Calculated properties

Rb4AgI2Br (space group P2/m, no. 10)
functional: r2SCAN+rVV10
formation energy: -1.3 eV per atom

Ba4Ag3Ga (space group Pmm2)
functional: r2SCAN
formation energy: -0.3 eV per atom

SrPuO2Cl (space group P21/m)
functional: r2SCAN
formation energy: -3.1 eV per atom

β-zinc tetraborate
functional: r2SCAN
formation energy: -2.4 eV per atom

Sr2PtCu3Sn4 (space group P-4m2, no. 115)
functional: r2SCAN
formation energy: -0.5 eV per atom

Sr2Al3Ge (space group R-3m, no. 166)
functional: r2SCAN
formation energy: -0.4 eV per atom

Cu2SBr2 (space group C2/m, no. 12)
functional: r2SCAN
formation energy: -0.3 eV per atom

ScPd2Zn (space group P4/mmm, no. 123)
functional: r2SCAN
formation energy: -0.8 eV per atom

LiCdAsS4 (space group I-4, no. 82)
functional: r2SCAN+rVV10
formation energy: -0.6 eV per atom

FrSnAs (space group P63mc)
functional: r2SCAN+rVV10
formation energy: -0.5 eV per atom

LiAg2SbCl6 (space group R3, no. 146)
functional: r2SCAN
formation energy: -1.0 eV per atom

BiCoSe (space group P213, no. 198)
functional: r2SCAN
formation energy: -0.1 eV per atom